First-principles data

With B2GP-PLYP-D3(BJ)//ωB97X-D3(BJ), we obtain for the YFCl⁻ + Cl dissociation channel of electron attachment to an isolated YFCl$_2$ molecule (remark: not checked against measurements) a thermochemical threshold energy at 0 K of 3.92 eV. With B2GP-PLYP-D3(BJ)//ωB97X-D3(BJ), we obtain for the gas-phase dissociative ionization e⁻ + InBr3(NCMe) → InBr2(NCMe)⁺ + Br + 2 e⁻ (NCMe: acetonitrile) (remark: not checked against measurements) a thermochemical threshold energy at 0 K of 9.92 eV.